transition-state theory on optB88-vdW//r2SCAN+rVV10 run on Mo (110), bare, MoCl5 adsorbed on a full inhibitor layer of 1-hexyne (bound by BuCCH → C6H9* + ½ H2; 5.9 per nm²), less one molecule per cell,, supercell area of 1.54 nm² (remark: not checked against measurements; it binds more strongly between the inhibitors; the adsorbed precursor is ionized, so this holds only at about one per cell; with estimated vibrations) finished: Arrhenius E_des for intact molecular desorption at 400 °C = 1.20 eV, log10 of the molecular desorption rate constant in s⁻¹ at 250 °C = 5.2, log10 of the molecular desorption rate constant in s⁻¹ at 400 °C = 7.8, log10 of the molecular desorption rate constant in s⁻¹ at 550 °C = 9.5
transition-state theory on rev-vdW-DF2//r2SCAN+rVV10 run on bare TiN(100), butylsilane adsorbed, 1.16 nm² cell (remark: not checked against measurements) finished: Arrhenius E_des for intact molecular desorption at 250 °C = 0.87 eV, log10 of the molecular desorption rate constant in s⁻¹ at 150 °C = 9.2, log10 of the molecular desorption rate constant in s⁻¹ at 250 °C = 11.2, log10 of the molecular desorption rate constant in s⁻¹ at 350 °C = 12.5